Calculated properties

At the PET-OMat-S (machine-learned potential) level, Cu2GaAl2 (No. 156) shows a bulk modulus of 93 GPa. According to PET-MAD-S 1.6 (machine-learned potential), TaNb6C7 (No. 187) has a bulk modulus of 227 GPa. At the PET-OMat-S (machine-learned potential) level, Zn4SSe2Te (P3m1) shows a bulk modulus of 53 GPa. At the MACE-MPA-0 (machine-learned potential) level, ordered Sn1.25Ge0.75C (No. 156) shows a bulk modulus of 66 GPa. At the PET-OMat-S (machine-learned potential) level, ordered AlAs0.75Sb0.25 (No. 38) shows a bulk modulus of 61 GPa. At the MACE-MPA-0 (machine-learned potential) level, Co2Ti2NiCuAl6 (No. 25) shows a bulk modulus of 147 GPa. According to GGA-PBEsol, MgO (F-43m) has a bulk modulus of 122 GPa. When MgO (periclase, Fm-3m) is measured, the bulk modulus is 160.3 GPa. At the Stillinger-Weber (force field) level, Zn4TeSe3 (R3m) shows a bulk modulus of 76 GPa. At the MACE-MPA-0 (machine-learned potential) level, Cd3Hg3S5Se (No. 156) shows a bulk modulus of 48 GPa. According to PET-OMAD-S (machine-learned potential), TaVN2 (No. 187) has a bulk modulus of 311 GPa. According to GGA-PBEsol, Ga3AlN2As2 (No. 115) has a bulk modulus of 113 GPa. At the PET-OMAD-S (machine-learned potential) level, KC (No. 71) shows a bulk modulus of 19 GPa.